Calculated properties

1. H-terminated Ge(100)-(2×1) (one H per dimer atom), etch step (*Ge)2(*GeH)GeH + H2(g) → (*Ge)(*GeH)GeH2 + *GeH (H2 breaking the Ge-Ge back bond), A_cell = 1.28 nm²: rev-vdW-DF2//r2SCAN+rVV10 (remark: not checked against measurements) reactant adsorption energy (negative if bound) -0.06 eV, reaction energy from separated reactants to product 0.82 eV
2. otherwise H-terminated Si(001)-(2×1), reaction B2H6(g) → BH3* + BH3(g) (dissociative adsorption; one BH3 stays on the C atom) at the two atoms of one dimer (bare Si and bare C), in-plane supercell area 2.36 nm²: ωB97M-V//r2SCAN+rVV10 with a CCSD(T) cluster correction (remark: not checked against measurements) adsorption energy before reaction (negative if bound) -0.22 eV
3. pristine (0001) facet of α-Al₂O₃, etch step PF3(g) → F (on 1 Al) + PF2 (on 1 Al and 1 O) (PF3 breaking its P-F bond), A_cell = 1.37 nm²: RPBE//r2SCAN+rVV10 (remark: not checked against measurements) reactant adsorption energy (negative if bound) -0.09 eV, reaction energy from separated reactants to product -1.26 eV
4. H-terminated Si(110) (one H per surface Si atom), etch step (*Si)(*SiH)2SiH + HF(g) → (*Si)(*SiH)2SiF + H2(g) (HF replacing H), A_cell = 1.25 nm²: HSE06-D3(BJ)//r2SCAN+rVV10 with a ωB97M-V cluster correction (remark: not checked against measurements) reactant adsorption energy (negative if bound) -0.11 eV, ΔE_rxn with reactants and products at infinite separation -0.94 eV, E(adsorbed products) − E(separated reactants) -0.98 eV, desorption energy of the gas-phase product 0.04 eV
5. H-terminated GaN(0001)-(2×2) with N adatoms, reaction Al(CH3)3(g) + H* → Al(CH3)2* + CH4(g) (exchange with a surface group; the molecule's C atom bonds to the surface group's H atom, and the rest of the molecule stays on the surface) at a surface N adatom, in-plane supercell area 1.05 nm²: r2SCAN+rVV10 (remark: not checked against measurements) adsorption energy before reaction (negative if bound) -1.04 eV, energy of the separated products relative to the separated reactants -1.28 eV, reaction energy to the adsorbed product state, referenced to the separated reactants, before desorption -1.55 eV, desorption energy of the gaseous product 0.27 eV
6. clean Si(001)-2x1, reaction SiHCl3(g) → SiCl3* + H* (dissociative adsorption; SiCl3 goes to the Ge atom and H to the Si atom) at the two atoms of one dimer (bare Si and bare Ge), in-plane supercell area 2.36 nm²: r2SCAN+rVV10 (remark: not checked against measurements) adsorption energy before reaction (negative if bound) -0.41 eV, reaction energy relative to the separated reactants -2.17 eV
7. β-Si₃N₄(101̄0) with 4.5 surface NH₂ and 4.5 surface NH species per square nanometre, reaction N-H* + SiMe3(NMe2) → N-SiMe3* + HNMe2 (first ligand exchange), in-plane supercell area 1.32 nm²: HSE06-D3(BJ)//r2SCAN+rVV10 (remark: not checked against measurements) adsorption energy before reaction (negative if bound) -0.80 eV, energy of the separated products relative to the separated reactants -0.16 eV, ΔE_rxn from the separated reactants to the separated products, at the most favourable site found -0.28 eV, reaction energy to the adsorbed product state, referenced to the separated reactants, before desorption -0.65 eV, desorption energy of the gaseous product 0.49 eV
8. α-cristobalite SiO2(101) with 4.9 single silanols per nm², reaction O-Mo(NtBu)2(NMe2)* + NH3 → O-Mo(NtBu)2(NH2)* + HNMe2 (co-reactant's ligand exchange; following O-H* + Mo(NtBu)2(NMe2)2 → O-Mo(NtBu)2(NMe2)* + HNMe2; the grafted Mo is bonded to one O of the surface), 1.63 nm² cell: ωB97M-V//r2SCAN+rVV10 (remark: not checked against measurements) adsorption energy before reaction (negative if bound) -0.59 eV, energy of the separated products relative to the separated reactants 0.32 eV, ΔE_rxn from the separated reactants to the separated products, at the most favourable site found 0.25 eV, reaction energy to the adsorbed product state, referenced to the separated reactants, before desorption -0.35 eV, desorption energy of the gaseous product 0.67 eV
9. hydroxylated monoclinic ZrO2(-111), with 4.5 bridging OH per nm², reaction O-Hf(NEtMe)3* + H2O → O-Hf(NEtMe)2(OH)* + HNEtMe (co-reactant's ligand exchange; following O-H* + Hf(NEtMe)4 → O-Hf(NEtMe)3* + HNEtMe; the grafted Hf is bonded to two O of the surface), 1.33 nm² cell: ωB97M-V//r2SCAN+rVV10 (remark: not checked against measurements) adsorption energy before reaction (negative if bound) -1.31 eV, energy of the separated products relative to the separated reactants -0.68 eV, ΔE_rxn from the separated reactants to the separated products, at the most favourable site found -0.78 eV, reaction energy to the adsorbed product state, referenced to the separated reactants, before desorption -0.84 eV, desorption energy of the gaseous product 0.16 eV
10. GaF₃(011̄2) surface at a six-coordinate site, ligand transfer F* + AlCl(CH3)2 → Cl* + AlF(CH3)2, which hands Cl to a top Ga atom (originally bonded to 6 F), 2.01 nm² slab cell: HSE06-D3(BJ)//r2SCAN+rVV10 (remark: not checked against measurements) adsorption energy before reaction (negative if bound) -2.40 eV, ΔE (separated reactants → separated products) -0.46 eV, reaction energy to the adsorbed products, referenced to the separated reactants, excluding desorption -2.92 eV, product desorption energy 2.46 eV
11. pristine monoclinic HfO₂(1̄11), ligand transfer O* + BBr3 → O-BBr2* + Br*, which hands Br to a top Hf atom (originally bonded to 6 O), 1.31 nm² slab cell: r2SCAN+rVV10 (remark: not checked against measurements) adsorption energy before reaction (negative if bound) -3.19 eV, reaction energy from the separated reactants to the product -3.19 eV
12. unpassivated InP(110) surface, etch step *In + *PH2 + HCl(g) → *In-Cl + PH3(g) (HCl turning PH2 into PH3; once the site has reacted with 2 HCl), 1.47 nm² slab cell: r2SCAN+rVV10 (remark: not checked against measurements; the reference surface relaxed to a lower form) adsorption energy before reaction (negative if bound) -0.76 eV, ΔE (separated reactants → separated products) -0.26 eV, ΔE (separated reactants → separated products, best site) -0.57 eV, reaction energy to the adsorbed products, referenced to the separated reactants, excluding desorption -0.39 eV
13. InF₃(011̄2), ligand transfer F* + AlCl(CH3)2 → CH3* + AlFCl(CH3), which hands CH3 to a top In atom (originally bonded to 6 F), 1.17 nm² slab cell: HSE06-D3(BJ)//r2SCAN+rVV10 (remark: not checked against measurements) adsorption energy before reaction (negative if bound) -2.17 eV, ΔE (separated reactants → separated products) -0.41 eV, reaction energy to the adsorbed products, referenced to the separated reactants, excluding desorption -2.01 eV, product desorption energy 1.60 eV
14. unpassivated NiO(100) surface, etch step *Ni + *OH + HBr(g) → *Ni-Br + H2O(g) (HBr turning OH into H2O; once the site has reacted with 1 HBr), 1.38 nm² slab cell: r2SCAN+rVV10 (remark: not checked against measurements; no Hubbard U) adsorption energy before reaction (negative if bound) -0.72 eV, ΔE (separated reactants → separated products) -0.22 eV, reaction energy to the adsorbed products, referenced to the separated reactants, excluding desorption -0.13 eV
15. clean GaN(10-10), reaction NH3(g) → NH2* + H* (dissociative adsorption; NH2 goes to the Al atom and H to the N atom) at two bonded surface atoms (bare Al and bare N), 1.32 nm² cell: rev-vdW-DF2//r2SCAN+rVV10 (remark: not checked against measurements) adsorption energy before reaction (negative if bound) -1.88 eV
16. otherwise hydrogen-covered AlN(0001) surface, reaction NH3(g) + Cl* → NH2* + HCl(g) (exchange with a surface group; the molecule's H atom bonds to the surface group's Cl atom, and the rest of the molecule stays on the surface) at a surface Al atom, 0.75 ML H coverage, H on an adjacent Al, 1.00 nm² surface cell: ωB97M-V//r2SCAN+rVV10 (remark: not checked against measurements) adsorption energy before reaction (negative if bound) -2.78 eV, energy of the separated products relative to the separated reactants 0.10 eV
17. amorphous InGaZnO4 with 6.9 OH per nm², etch step *In + *OH + HCl(g) → *In-Cl + H2O(g) (HCl turning OH into H2O, with its Cl going to In), 1.16 nm² cell: HSE06-D3(BJ)//r2SCAN+rVV10 (remark: not checked against measurements; one patch of a glass that a learned potential made; the surface is metastable, as it has a lower form) adsorption energy before reaction (negative if bound) -0.47 eV, ΔE (separated reactants → separated products) -1.16 eV, reaction energy to the adsorbed products, referenced to the separated reactants, excluding desorption -1.59 eV, product desorption energy 0.43 eV